the gas-phase ion-pair formation e⁻ + TiMe4 → TiMe3⁺ + CH3⁻ + e⁻ was studied in ωB97M-V//ωB97X-D3(BJ) (remark: not checked against measurements), where its 0 K thermochemical threshold energy equals 9.54 eV.
Within r2SCAN-D4//ωB97X-D3(BJ), the gas-phase dissociative ionization e⁻ + GaHFCl → GaHF⁺ + Cl + 2 e⁻ (remark: not checked against measurements) is found to have a 0 K thermochemical threshold energy of 12.38 eV.
Within PBE0-D3(BJ)//ωB97X-D3(BJ), gas-phase negative ion formation via e⁻ + InH2(NH2) → InH(NH2)⁻ + H (remark: not checked against measurements; a structure keeps a stray imaginary mode) is found to have a 0 K thermochemical threshold energy of 1.49 eV.
Within PBE0-D3(BJ)//ωB97X-D3(BJ), electron-impact cracking of GaBr3(C2H4) gas to GaBr2(C2H4)⁺ + Br + 2e⁻ (remark: not checked against measurements) is found to have a 0 K thermochemical threshold energy of 10.43 eV.
the gas-phase dissociative ionization e⁻ + SiH2(nPr) → SiH(nPr) + H⁺ + 2 e⁻ was studied in ωB97M-V//ωB97X-D3(BJ) (remark: not checked against measurements), where its 0 K thermochemical threshold energy equals 16.18 eV.
Within B2GP-PLYP-D3(BJ)//ωB97X-D3(BJ), the gas-phase dissociative electron attachment e⁻ + GeH3(SiMe3) → GeH3 + SiMe3⁻ (remark: not checked against measurements) is found to have a 0 K thermochemical threshold energy of 2.49 eV.
Within PBE0-D3(BJ)//ωB97X-D3(BJ), the reaction Sb(SH)2(g) + e⁻ → Sb(SH)⁺(g) + SH(g) + 2e⁻ (remark: not checked against measurements) is found to have a 0 K thermochemical threshold energy of 10.39 eV.
the gas-phase dissociative ionization e⁻ + AlMe2Cl → AlMeCl⁺ + CH3 + 2 e⁻ was studied in ωB97M-V//ωB97X-D3(BJ) (remark: not checked against measurements), where its 0 K thermochemical threshold energy equals 10.45 eV.
Within PBE0-D3(BJ)//ωB97X-D3(BJ), the gas-phase dissociative ionization e⁻ + Zr(OiPr)2 → Zr(OiPr)⁺ + OiPr + 2 e⁻ (remark: not checked against measurements; a ground state's spin is unsure) is found to have a 0 K thermochemical threshold energy of 10.61 eV.
Within CCSD(T)//ωB97X-D3(BJ), the ionizing electron–W(CO)(N2) collision producing W(CO) + N2⁺ + 2e in the gas phase (remark: not checked against measurements; a ground state's spin is unsure) is found to have a 0 K thermochemical threshold energy of 16.28 eV.
Within r2SCAN-D4//ωB97X-D3(BJ), the gas-phase dissociative electron attachment e⁻ + B(vinyl)3 → B(vinyl)2 + C2H3⁻ (remark: not checked against measurements) is found to have a 0 K thermochemical threshold energy of 3.58 eV.
the gas-phase dissociative ionization e⁻ + CF3C≡CH → CF3⁺ + C2H + 2 e⁻ (parent molecule: 3,3,3-trifluoropropyne) was studied in r2SCAN-D4//ωB97X-D3(BJ), where its 0 K thermochemical threshold energy equals 14.22 eV.
the gas-phase dissociative ionization e⁻ + Ru(EtCp)(CO)2 → Ru(EtCp)(CO)⁺ + CO + 2 e⁻ was studied in B2GP-PLYP-D3(BJ)//ωB97X-D3(BJ) (remark: not checked against measurements), where its 0 K thermochemical threshold energy equals 8.66 eV.
Within PBE0-D3(BJ)//ωB97X-D3(BJ), the gas-phase DEA reaction MoH(CO)5 + e⁻ → Mo(CO)5 + H⁻ (remark: not checked against measurements) is found to have a 0 K thermochemical threshold energy of 0.91 eV.
Within ωB97M-V//ωB97X-D3(BJ), the gas-phase dissociative electron attachment e⁻ + Ru(iPrCp) → Ru + iPrCp⁻ (remark: not checked against measurements; an atom's spin-orbit lowering may be too small) is found to have a 0 K thermochemical threshold energy of 1.59 eV.
the gas-phase dissociative electron attachment e⁻ + SiMe2(SMe) → SiMe2 + SMe⁻ was studied in PBE0-D3(BJ)//ωB97X-D3(BJ) (remark: not checked against measurements), where its 0 K thermochemical threshold energy equals 1.18 eV.
Within CCSD(T)//ωB97X-D3(BJ), the gas-phase dissociative electron attachment e⁻ + InEt2Cl → InEtCl + C2H5⁻ (remark: not checked against measurements) is found to have a 0 K thermochemical threshold energy of 2.65 eV.
Within B2GP-PLYP-D3(BJ)//ωB97X-D3(BJ), dissociative electron ionisation of an isolated PHCl molecule giving neutral PCl, H⁺ and 2 outgoing electrons (remark: not checked against measurements) is found to have a 0 K thermochemical threshold energy of 16.53 eV.
electron-impact cracking of (COF)2 gas to CFCFO⁺ + O + 2e⁻ (parent molecule: oxalyl fluoride) was studied in CCSD(T)//ωB97X-D3(BJ), where its 0 K thermochemical threshold energy equals 18.07 eV.
Within r2SCAN-D4//ωB97X-D3(BJ), the gas-phase DEA reaction NHCl2 + e⁻ → NCl2 + H⁻ (remark: not checked against measurements) is found to have a 0 K thermochemical threshold energy of 2.39 eV.
Within r2SCAN-D4//ωB97X-D3(BJ), dissociative electron ionisation of an isolated IrH(CO)2 molecule giving neutral Ir(CO)2, H⁺ and 2 outgoing electrons (remark: not checked against measurements; includes a large, rough spin-orbit shift) is found to have a 0 K thermochemical threshold energy of 16.51 eV.
dissociative electron ionisation of an isolated BOCl molecule giving neutral BCl, O⁺ and 2 outgoing electrons was studied in B2GP-PLYP-D3(BJ)//ωB97X-D3(BJ) (remark: not checked against measurements), where its 0 K thermochemical threshold energy equals 21.93 eV.
the gas-phase dissociative electron attachment e⁻ + NbI → Nb⁻ + I was studied in PBE0-D3(BJ)//ωB97X-D3(BJ) (remark: not checked against measurements; includes a large, rough spin-orbit shift; an atom's spin-orbit lowering may be too small), where its 0 K thermochemical threshold energy equals 2.68 eV.
Within r2SCAN-D4//ωB97X-D3(BJ), gas-phase negative ion formation via e⁻ + GeClI3 → GeI3⁻ + Cl (remark: not checked against measurements) is found to have a 0 K thermochemical threshold energy of -0.25 eV.
the gas-phase dissociative electron attachment e⁻ + RuCpCl(CO)2 → RuCpCl(CO)⁻ + CO was studied in PBE0-D3(BJ)//ωB97X-D3(BJ) (remark: not checked against measurements), where its 0 K thermochemical threshold energy equals -0.07 eV.
the gas-phase dissociative ionization e⁻ + MoCl(OMe) → MoCl + OCH3⁺ (rearranged) + 2 e⁻ was studied in r2SCAN-D4//ωB97X-D3(BJ) (remark: not checked against measurements), where its 0 K thermochemical threshold energy equals 10.90 eV.
Within r2SCAN-D4//ωB97X-D3(BJ), gas-phase negative ion formation via e⁻ + IrOBr → IrBr⁻ + O (remark: not checked against measurements; a ground state's spin is unsure) is found to have a 0 K thermochemical threshold energy of 3.44 eV.
electron-induced dipolar dissociation (DD) of an isolated PBr molecule into P⁺ and Br⁻ was studied in B2GP-PLYP-D3(BJ)//ωB97X-D3(BJ) (remark: not checked against measurements), where its 0 K thermochemical threshold energy equals 9.81 eV.
the gas-phase ion-pair formation e⁻ + GeMe3(NMe2) → GeMe2(NMe2)⁺ + CH3⁻ + e⁻ was studied in ωB97M-V//ωB97X-D3(BJ) (remark: not checked against measurements), where its 0 K thermochemical threshold energy equals 8.93 eV.
Within PBE0-D3(BJ)//ωB97X-D3(BJ), the gas-phase dissociative ionization e⁻ + SnH2(NH3) → SnH2 + NH3⁺ + 2 e⁻ (remark: not checked against measurements) is found to have a 0 K thermochemical threshold energy of 10.86 eV.
the gas-phase dissociative ionization e⁻ + Hdmae → (CH3)2NCHCH2OH⁺ + H + 2 e⁻ (parent molecule: 2-dimethylaminoethanol) was studied in PBE0-D3(BJ)//ωB97X-D3(BJ), where its 0 K thermochemical threshold energy equals 9.10 eV.
Within CCSD(T)//ωB97X-D3(BJ), F⁻ formation from gaseous AlF(NH2) by electron-induced ion-pair dissociation, leaving Al(NH2)⁺ (remark: not checked against measurements) is found to have a 0 K thermochemical threshold energy of 10.06 eV.